DFT results

Within r²SCAN, Sc8As4PS3 in R-3m is found to have a temperature coefficient of resistivity at 300 K of 0.39 % per K, an electrical resistivity at 77 K of 1.6 uOhm cm, a 8 nm wire resistivity at 300 K along the best of three axes of 40 uOhm cm, a current-weighted electron mean free path at 300 K of 10 nm, a Drude scattering time τ at 300 K of 14 fs and an electronic thermal conductivity from the Wiedemann–Franz law at 300 K of 43 W/mK.